| compound | space group | system | method | C$_Q$(⁶⁹Ga) [MHz] | ∫(ρ↑ − ρ↓) dV over the atom's Voronoi cell [electrons] |
|---|---|---|---|---|---|
| wurtzite GaN | P63mc | Fe on Ga's site, charge -1, spin 2, about Cs symmetry, nucleus: Ga with 4 N at 1.90 to 1.96 Å, 3.18 Å from the atom with the most spin, mean of 2 alike | r2SCAN on HSE06 geometries | -12.3 | 0.007 |